At the HSE06 hybrid DFT level, a neutral Ga vacancy (V_Ga) in rhombohedral GaZr₂N (No. 160) (28-atom cell) shows a mean density of states in a window of roughly ±0.4 eV centred on E_F of 0.382 states/eV per atom.
According to HSE06 hybrid DFT, tetragonal Au₂CaSi₂ (No. 139) has a mean density of states in a window of roughly ±0.4 eV centred on E_F of 0.238 states/eV per atom.
According to r2SCAN+D3(BJ)-ATM, tetragonal ordered Ag₃Ga₀.₅Al₀.₅ (No. 123) has a mean density of states in a window of roughly ±0.4 eV centred on E_F of 0.277 states/eV per atom.
According to r2SCAN meta-GGA, monoclinic Ag₃Au₈Sr (No. 8) has a mean density of states in a window of roughly ±0.4 eV centred on E_F of 0.233 states/eV per atom.
According to HSE06 hybrid DFT, S-site Cl (Cl_S) (site 2 of 2) in tetragonal Sc₄CS₃ (No. 139) (1 in 12) has a mean density of states in a window of roughly ±0.4 eV centred on E_F of 0.288 states/eV per atom.
According to r2SCAN+rVV10, rhombohedral Mo₆CaS₈ (No. 148) has a mean density of states in a window of roughly ±0.4 eV centred on E_F of 0.516 states/eV per atom.
At the HSE06 hybrid DFT level, hexagonal Ir₃La₇ (No. 186) shows a mean density of states in a window of roughly ±0.4 eV centred on E_F of 0.877 states/eV per atom.
At the LDA (VWN) level, hexagonal Al₂Ni₄ZrSc (No. 187) shows a mean density of states in a window of roughly ±0.4 eV centred on E_F of 0.660 states/eV per atom.